At the SCAN level, Si7C (R3, rhombohedral) (remark: doubtful: it includes the strain energy of another functional's geometry) shows a ΔE_mix vs. Ia-3 Si and Ia-3 C of 47.54 meV per atom. According to DFT (PBE), SiC3 (Cc, monoclinic) has a ΔE_mix vs. Ia-3 Si and Ia-3 C of 83.67 meV per atom.